First-principles data

When the (11-20) surface of rhombohedral Cs4BeP2 (cesium beryllium phosphide) in R-3m (14.9 Å film) is calculated with HSE06, the calculated bandgap is 1.0 eV.
We ran MGGAC on orthorhombic Ta2TiFe3As3 (tantalum titanium iron arsenide) in Amm2 and found that its magnetization M is 0.6 μB per atom.
When a neutral O-site vacancy in trigonal NO2Ti6 in P-31m (27-atom cell, from the pure elements) is calculated with r²SCAN, the E_form is 5.7 eV.
We ran HSE12 on a (110) film of Cs2In2As2S (about 12 Å thick (on the ordered crystal's own axes)) and found that its calculated lowest direct band-gap energy E_dir is 2.076 eV.